First-principles data

Q: What does RPBE give for S substituting for Al at the metastable form of the coincidence interface of Al-terminated θ-CuAl2(001) with N-terminated WC-type TaN(0001) (interfacial solute density of one atom per 1.08 nm², 3:15 surface cells in coincidence at 15°, TaN side strained by 0.1% and -3.7%) (remark: the same calculation in r2SCAN missed its lab check; an idealized interface, with no sites tried inside the TaN; the clean interface may be only metastable; a lower structure may exist; the fracture surfaces are metastable; the conductor would break within itself first)?
A: The Rice-Wang change in the work of separation per solute atom (negative if embrittling) (solute on the CuAl2 fracture surface) is -1.59 eV.